First-principles data

Ti3HBr5 (Cm) was studied in rev-vdW-DF2, where its magnetic moment per atom equals 0.00 μ_B/atom. Ba7Ir2O13 (C2) was studied in r2SCAN, where its modulus of rigidity (G) equals 36 GPa and its Young's modulus equals 93 GPa. Within r2SCAN, the (111) surface of DyIn3O6 (Pcca) (remark: 4f levels left out) is found to have an E_vac − E_VBM of 6.16 eV. Ti4Mn4Si7 (I4/mmm) was studied in r2SCAN, where its E_f equals -0.58 eV/atom.